Calculated properties

Task: estimate the DFT (r2SCAN) result for a two-dimensional (2D) nanosheet of monoclinic SnTiS₄ (space group C2/m) (1-layer-thick film).
Answer: electron affinity 6.36 eV

Task: estimate the DFT (PBEsol) result for the (100) facet of orthorhombic ordered PdGe₀.₅Si₀.₅ (space group Pmn2₁) (5.2 Å thick).
Answer: work function 4.59 eV

Task: estimate the MACE-MPA-0 (machine-learned potential) result for the (112̄0) facet of trigonal In₂TlP₃ (space group P3m1) (8.4 Å thick).
Answer: surface energy 0.48 J/m²

Q: What does DFT (LDA) give for a neutral Nb vacancy in Li2TaNbO6 (space group R3) (40-atom cell)?
A: The net spin moment of the cell is 4.999 μB and the largest spin moment on one atom is 0.781 μB.

Q: What does DFT (PBE) give for the (100) facet of monoclinic ordered W₀.₅Mo₀.₅Si₂ (space group C2/m) (7.8 Å thick)?
A: The work function is 4.51 eV.

Task: estimate the DFT (PBE) result for a neutral vacancy on the Zn sublattice (VZn) (site 2 of 2) in trigonal Zn₂CdMg₃O₆ (space group P3m1) (36-atom host supercell) (remark: doubtful: the moment doesn't fit the electron count, so bands are partly filled on this k-mesh).
Answer: net spin moment of the cell 1.518 μB and largest spin moment on one atom 0.285 μB

Q: What does DFT (PBEsol) give for the (0001) facet of hexagonal gadolinium oxide (space group P3̄m1) (5.8 Å thick)?
A: The surface energy is 0.87 J/m².

Task: estimate the DFT (PBE) result for tetragonal NbTiN₂ (space group I4₁/amd).
Answer: lattice constant a 4.341 Å, lattice constant c 8.678 Å, density 6.856 g/cm³, mean distance to the nearest neighbour 2.138 Å and shortest distance between two atoms 2.127 Å

Task: estimate the DFT (r2SCAN) result for the (111) facet of vacancy-ordered double perovskite cesium tellurium iodide (20.1 Å thick).
Answer: mean distance to the nearest neighbour 3.217 Å, distance between the film's outermost nuclei 17.18 Å and shortest distance between two atoms 2.947 Å

Q: What does SevenNet-l3i5+D3(BJ) (machine-learned potential) give for rhombohedral AlInCdO₄ (space group R3m)?
A: The volume is 12.5 Å³ per atom.

Task: estimate the DFT (PBE) result for the (001) facet of karrooite (magnesium dititanate) (space group Cmcm) (15.0 Å thick) (remark: doubtful: it includes the strain energy of another functional's geometry).
Answer: surface energy 1.07 J/m²

Q: What does DFT (PBEsol) give for a slab model of the (110) surface of CuGa₂ (around 10 angstroms thick, outermost gallium swapped out for cobalt)?
A: The density of states within about 0.2 eV of the Fermi level is 0.906 states/eV per atom, the spin polarisation near the Fermi level is -52.55 % and the largest spin moment on one atom is 1.588 μB.

Q: What does DFT (PBE) give for a Br-for-Se substitution (BrSe) (next to 1 Hf and 2 Nb) in a sheet of NbHfSe₄ (Br doping level: 12.5%) (remark: doubtful: the cells may differ in a second way, such as a distortion that only some of them made, so their differences needn't come from the stated change)?
A: The work function is 5.13 eV.

Task: estimate the DFT (PBEsol) result for a slab model of the (001) surface of HfC (hafnium carbide) (around 14 angstroms thick, outermost hafnium swapped out for titanium).
Answer: density of states within about 0.2 eV of the Fermi level 0.125 states/eV per atom

Q: What does revPBE give for Pt on a lattice site (PtNi) in Ni (nickel) (1-in-27 replacement)?
A: The density of states within about 0.4 eV of the Fermi level is 1.511 states/eV per atom, the spin polarisation near the Fermi level is -71.07 %, the net spin moment of the cell is 17.9 μB and the largest spin moment on one atom is 0.690 μB.

Q: What does DFT (LDA) give for a two-dimensional (2D) nanosheet of monoclinic ordered WSe₁.₅Te₀.₅ (space group C2/m) (1-layer-thick film) (remark: doubtful)?
A: The ionization potential is 5.35 eV.

Task: estimate the DFT (PBE) result for the (100) surface of Ti2CoNiSi2 (space group Pmn21) (7.3 Å film).
Answer: surface energy 2.57 J/m²

Q: What does DFT (PBEsol) give for an Al-for-Ge substitution (AlGe) in monoclinic SnGe₂SiO₈ (space group C2) (1-in-4 replacement)?
A: The net spin moment of the cell is 1 μB and the largest spin moment on one atom is 0.231 μB.

Q: What does MACE-MPA-0 (machine-learned potential) give for tetragonal Ga₂PtPd₅ (space group I4/mmm)?
A: The elastic Debye temperature is 277.0 K.

Measurements on bulk Si (Fd-3m) find a band gap of 1.11 eV (300 K).
Task: estimate the hybrid DFT (HSE06) result for the (110) facet of Si (silicon) (9.6 Å thick hydrogen-passivated film).
Answer: computed band gap 1.72 eV

Q: What does DFT (PBE) give for the (112̄0) facet of rhombohedral LuYSe₂F₂ (space group R3̄m) (8.1 Å thick)?
A: The ionization potential is 5.26 eV.

Q: What does DFT (PBE) give for a Ti-for-vanadium substitution (Ti_V) in orthorhombic MoHfV₂O₈ (space group Cmmm) (1-in-4 replacement)?
A: The density of states within about 0.4 eV of the Fermi level is 0.412 states/eV per atom, the spin polarisation near the Fermi level is 83.48 %, the net spin moment of the cell is 7 μB and the largest spin moment on one atom is 1.451 μB.

Q: What does DFT (PBE) give for a neutral vacancy on the P sublattice (VP) in tetragonal InPt₅P (space group P4/mmm) (28-atom host supercell) (remark: doubtful)?
A: The density of states within about 0.4 eV of the Fermi level is 0.503 states/eV per atom.

Task: estimate the DFT (LDA) result for the (112̄0) facet of β-copper(I) chloride (5.7 Å thick).
Answer: ionization potential 5.87 eV

Q: What does rSCAN give for orthorhombic SnTiSrBaO₆ (space group Pmmm)?
A: The mean electron mass is 0.39 electron masses.

Q: What does MACE-MPA-0+D3(BJ) (machine-learned potential) give for monoclinic Bi₂Y₂Se₃Te₃ (space group Cm)?
A: The energy of formation is -1.04 eV per atom.

Q: What does DFT (PBE) give for a slab model of the (0001) surface of WSi₂ (tungsten disilicide) (film thickness ~9 Å)?
A: The work function is 4.23 eV.

Q: What does PBE+D3(BJ) give for a two-dimensional (2D) nanosheet of rhombohedral HfPbNP (space group R3m) (1-layer-thick film)?
A: The energy of formation is -0.51 eV per atom.

Q: What does DFT (PBE) give for a sheet of Hf4SeS3Te4 (remark: doubtful)?
A: The work function is 4.68 eV.

Task: estimate the DFT (PBE) result for the (100) facet of orthorhombic CoMoSi (space group Pnma) (12.1 Å thick).
Answer: density of states within about 0.2 eV of the Fermi level 0.960 states/eV per atom

Q: What does DFT (LDA) give for In3GaSe3S (space group Pm) (remark: doubtful: it includes the strain energy of another functional's geometry)?
A: The energy of mixing from In3GaSe4 and In3GaS4 in the Pm structure is -0.081 meV/atom.

Q: What does DFT (r2SCAN) give for neutral P on the Zn site (PZn) in tetragonal ZnSnP₂ (zinc tin phosphide) (space group P4̄m2) (32-atom simulation cell, with respect to the elemental phases)?
A: The defect formation energy is 3.79 eV.